Simulation summary

[ωB97M-V/SMD//B3LYP-D4] third transition state in the aqueous oxidation of the In-P bond of In(OH)2(H2O)-PH2 (a cluster model of InP) by H2O2 with H3O⁺, 3 further explicit waters, etchant at 1 mol/L, its parts already together, multistep oxidation; at this point: In-O forms: Wiberg bond order between the central In and the leaving P = 0.60, IAO net charge q(In) of the central atom = 1.42 e, intrinsic atomic orbital (IAO) charge of the departing phosphorus = 0.78 e, forming-bond In–O Wiberg index = 0.10
[ωB97M-V/SMD//B3LYP-D4] the second intermediate in the aqueous cleavage of the In-P bond of In(OH)2(H2O)-PH2 (a cluster model of InP) by HF, 3 further explicit waters, etchant at 1 mol/L, a path on which the metal first binds the new group; at this point: with the bond whole and a new group other than water on the metal: Wiberg bond order between the central In and the leaving P = 0.43, IAO net charge q(In) of the central atom = 1.49 e, intrinsic atomic orbital (IAO) charge of the departing phosphorus = 0.19 e, Wiberg bond index (WBI) for the new In-F bond = 0.41
[ωB97M-V/SMD//B3LYP-D4] first transition state in the aqueous oxidation of the In-P bond of InCl2(H2O)-PH2 (a cluster model of InP) by H2O2, 3 further explicit waters, etchant at 1 mol/L, multistep oxidation; at this point: H transfer: Wiberg bond order between the central In and the leaving P = 0.73, IAO net charge q(In) of the central atom = 1.15 e, intrinsic atomic orbital (IAO) charge of the departing phosphorus = 0.02 e
[ωB97M-V/SMD//B3LYP-D4] first intermediate in the cleavage of the In–P bond of the InP cluster model In(OH)2(H2O)-PH2 by HF2⁻ in water, 3 further explicit waters, etchant at 1 mol/L, a path on which the metal first binds the new group; at this point: with the bond whole and a new group other than water on the metal: Wiberg bond order between the central In and the leaving P = 0.92, IAO net charge q(In) of the central atom = 1.35 e, intrinsic atomic orbital (IAO) charge of the departing phosphorus = -0.27 e, Wiberg bond index (WBI) for the new In-F bond = 0.34